First-principles data

r²SCAN gives Co4Ir2MoNb [Cmmm, #65] an average DOS within approximately ±0.2 eV of the Fermi level of 0.449 states/eV per atom, a spin polarisation near the Fermi level of -36.76 % and a largest local magnetic moment (spin contribution) of 0.820 μB.

r²SCAN gives BeCd6S3Te4 [R3m, #160] an atomic volume of 29.1 A^3/atom.

r²SCAN predicts that L12 FePt3 [Pm-3m] (-0.8% uniaxial strain along [111]) (remark: not the ground state) has an average DOS within approximately ±0.2 eV of the Fermi level of 0.754 states/eV per atom, a Fermi velocity averaged over the Fermi surface of 4.183 10⁵ m/s, a spin polarisation near the Fermi level of -26.23 %, a largest local magnetic moment (spin contribution) of 3.507 μB, an energy relative to the unstrained structure of 0.917 meV atom⁻¹ and a tension-positive uniaxial stress of -2.438 GPa. In experiments on unstrained FePt3 (Pm-3m), the ordered moment is 3.3 μB (for Fe).

PBEsol gives AuNi8PdSn2 [P-1, #2] (at 7.5 GPa) an average DOS within approximately ±0.4 eV of the Fermi level of 1.224 states/eV per atom.

HISS predicts that MnBGe [P21/m] (remark: doubtful) has a computed band gap E_g of 1.03 eV.

PBEsol gives AlB2-type plutonium diboride [P6/mmm, #191] (+3% uniaxial strain along [0001], other dimensions held) (remark: not the ground state) an average DOS within approximately ±0.2 eV of the Fermi level of 1.839 states/eV per atom, a Fermi velocity averaged over the Fermi surface of 1.288 10⁵ m/s, a spin polarisation near the Fermi level of 72.35 %, a largest local magnetic moment (spin contribution) of 3.759 μB, an energy relative to the unstrained structure of 10.76 meV atom⁻¹ and a tension-positive uniaxial stress of 9.753 GPa.

HSE06 gives CsCl-type MnPd (-1% biaxial strain in the (111) plane) (remark: not the ground state) an average DOS within approximately ±0.2 eV of the Fermi level of 0.411 states/eV per atom, a spin polarisation near the Fermi level of -32.13 %, a largest local magnetic moment (spin contribution) of 4.480 μB, an energy relative to the unstrained structure of 2.684 meV atom⁻¹ and an average in-plane stress (σ_xx + σ_yy)/2 (tensile > 0) of -2.619 GPa. When unstrained MnPd (CuAuI type, P4/mmm) is measured, the ordered moment is 4.4 μB (for Mn, 298 K, neutron diffraction).

M06-HF gives AsAu2Na [Cmcm, #63] (remark: doubtful: the step to a band edge, which was taken from another method's bands, may not hold here) a computed band gap E_g of 4.91 eV.